Fe$_{5}$B$_{2}$ (space group Cmmm) / DFT (PBEsol) / unit-cell edge length a 2.884 Å / unit cell dimension b 16.00 Å / unit cell dimension c 2.808 Å / calculated density 7.713 g cm⁻³ / mean nearest-neighbour (NN) spacing 2.066 Å